r2SCAN+rVV10 gives tetragonal Cu18O15Zn2 (I-4) a ρ_calc of 6.07 g/cm^3, a formation energy ΔE_cp relative to the most competing phases of 57 meV per atom, an E_coh of 4.17 eV/atom and a D(E_F) of 0.00 per eV per atom.
r2SCAN+U gives monoclinic AsO4V (P21/c) a ρ_calc of 4.22 g/cm^3 and a formation energy ΔE_cp relative to the most competing phases of 69 meV per atom.
r2SCAN+rVV10 predicts that triclinic C2O6Zr (P-1) has a ρ_calc of 3.07 g/cm^3, a formation energy ΔE_cp relative to the most competing phases of 50 meV per atom and an E_coh of 6.42 eV/atom.
DFT (r2SCAN) predicts that tetragonal Ga2TiV5 (P-4m2) has a ρ_calc of 6.36 g/cm^3, a formation energy ΔE_cp relative to the most competing phases of 44 meV per atom, an E_coh of 4.47 eV/atom and a D(E_F) of 0.91 per eV per atom.